Calculated properties

Within r²SCAN, Au₂MoTi₂ (Cmmm, orthorhombic) is found to have a Mo quadrupolar coupling constant C_Q (absolute value) of 4.56 MHz and a maximum molybdenum nuclear quadrupole resonance (NQR) frequency of 1.34 MHz.
Within r²SCAN, Pd₂OCl₂ (I4₁/amd, tetragonal) is found to have a Cl quadrupolar coupling constant C_Q (absolute value) of 35.6 MHz and a maximum chlorine nuclear quadrupole resonance (NQR) frequency of 17.8 MHz.
Within r²SCAN, AlCuV₂ (P4/mmm, tetragonal) is found to have a Cu quadrupolar coupling constant C_Q (absolute value) of 28.3 MHz, a maximum copper nuclear quadrupole resonance (NQR) frequency of 14.2 MHz, a principal component of the electric field gradient at the aluminum site of -2.18 ×10²¹ V/m², an asymmetry parameter of the electric field gradient at Al of 0.00, an Al quadrupolar coupling constant C_Q (absolute value) of 7.74 MHz and a maximum aluminum nuclear quadrupole resonance (NQR) frequency of 2.32 MHz.
C₁₆H₁₅ClN₂OS (P1̄, triclinic) was studied in r2SCAN+rVV10, where its S quadrupolar coupling constant C_Q (absolute value) equals 34.3 MHz, its maximum sulfur nuclear quadrupole resonance (NQR) frequency equals 18.7 MHz, its principal component of the electric field gradient at the chlorine site equals 35.3 ×10²¹ V/m², its asymmetry parameter of the electric field gradient at Cl equals 0.11, its Cl quadrupolar coupling constant C_Q (absolute value) equals 69.7 MHz and its maximum chlorine nuclear quadrupole resonance (NQR) frequency equals 34.9 MHz.